tetragonal yttrium palladium arsenide YPd4As2 (space group P42/mnm) by r²SCAN => elastic constant C11 179 GPa, elastic constant C12 132 GPa, elastic constant C13 119 GPa, elastic constant C33 195 GPa, elastic constant C44 44.6 GPa, elastic constant C66 44.5 GPa